formula  symmetry  case  theory  remark  highest optical phonon frequency at Γ [cm-1]
lithium thorium bromide (Li2ThBr6)  P-31m  -  r²SCAN+D3(BJ)  without LO-TO splitting  249
Ag$_{7}$Si (silver silicide)  No. 225  -  MACE-MPA-0 (machine-learned potential)  without LO-TO splitting  160
β-tellurium trioxide  -  +3% strain applied along the [0001] axis  PBEsol  without LO-TO splitting  779
kesterite ZnCu$_{2}$GeTe$_{4}$  -  +2% strain applied along the [100] axis  SevenNet-l3i5 (machine-learned potential)  without LO-TO splitting  208
SnZrSi$_{2}$CGe$_{3}$  No. 8  -  r2SCAN  without LO-TO splitting  708
Ca$_{2}$AsPS$_{6}$  No. 146  under biaxial strain of -1% in the (0001) plane  r²SCAN+D3(BJ)  without LO-TO splitting  577
Ta-Rh compound TaRh  No. 51  -  PBEsol+SOC  without LO-TO splitting  200
SrCaSn$_{2}$O$_{6}$ (strontium calcium tin oxide)  No. 44  -  MACE-MPA-0 (machine-learned potential)  without LO-TO splitting  702
Sc-Zr-W compound ScZrW$_{4}$  No. 216  -  PET-OMAD-S (machine-learned potential)  without LO-TO splitting  262
GaAg$_{2}$BO$_{4}$  No. 82  under biaxial strain of +0.75% in the (001) plane  r2SCAN  without LO-TO splitting  879
Sc$_{3}$In$_{2}$Al$_{2}$N$_{7}$ (scandium indium aluminum nitride)  No. 166  -  PET-OMat-S (machine-learned potential)  without LO-TO splitting  651
MnFe2Si  Fm-3m  +1.5% uniaxial strain along [001]  PBEsol  without LO-TO splitting  350
LiLa2AuO2Te2  P-4m2  +1.5% biaxial strain in the (001) plane  r2SCAN  without LO-TO splitting  398
Pd-Mn compound PdMn$_{8}$  No. 139  keeping the PdNi$_{8}$ lattice  PBEsol  without LO-TO splitting  322
Al$_{2}$InP$_{2}$As  No. 119  -1.2% strain applied along the [110] axis  r2SCAN  without LO-TO splitting  432
MoWSi2C4  P3m1  -  PBEsol  without LO-TO splitting  816
HgCu$_{2}$GeTe$_{2}$SSe  No. 8  +1.2% strain applied along the [001] axis  PBEsol  without LO-TO splitting  301
Sn5SSe3Te  R3m  -  SevenNet-l3i5 (machine-learned potential)  without LO-TO splitting  198
LiLu$_{2}$NbO$_{6}$ (lithium lutetium niobium oxide)  No. 146  -  PBEsol  without LO-TO splitting  711
NaBa2TlI6  R3  -  r2SCAN  without LO-TO splitting  118
Al$_{3}$In$_{2}$P$_{2}$As$_{3}$  No. 160  -  PBEsol  without LO-TO splitting  424
Be3Hg2ZnS6  P3m1  -  r2SCAN  without LO-TO splitting  647
TlCdRhCl6  P312  +1% biaxial strain in the (10-10) plane, other dimensions held  PBEsol  without LO-TO splitting  319
Al$_{2}$PbBr$_{6}$ (aluminum lead bromide)  No. 146  -  rVV10  without LO-TO splitting  457